DFT results

Task: estimate the r2SCANh result for PbGe3Te4 in Cm, monoclinic (remark: doubtful: it includes the strain energy of another functional's geometry).
Answer: energy relative to the R3m order -6.348 meV/atom

Q: What does sX-LDA give for InSnSb in F-43m, cubic?
A: The calculated band gap is 0.00 eV.

Task: estimate the GGA-PBEsol result for KMgIrCl6 in P312.
Answer: static dielectric constant 5.4

Task: estimate the HISS result for Fe7Ni3 in C2/m, monoclinic (+1% uniaxial strain along [001]).
Answer: density of states within about 0.2 eV of the Fermi level 0.264 states/eV per atom, spin polarisation near the Fermi level -21.90 % and largest spin moment on one atom 3.113 μB

Q: What does r2SCAN+D3(BJ) give for AsNO2F6 in C2/m (at 1 GPa)?
A: The volume is 11.6 Å³/atom.

Q: What does SevenNet-l3i5 (machine-learned potential) give for Ag2MnI6 in Fm-3m, cubic (remark: without LO-TO splitting)?
A: The highest zone-center phonon frequency is 220 cm-1.

Q: What does HSE06 give for Ag7In in Fm-3m, cubic?
A: The lowest optical phonon at the zone centre (negative if imaginary) is 65.45 cm⁻¹.

Q: What does GGA-PBEsol give for CaAl2P2 in P6_3/mmc, hexagonal?
A: The formation energy is -0.75 eV/atom.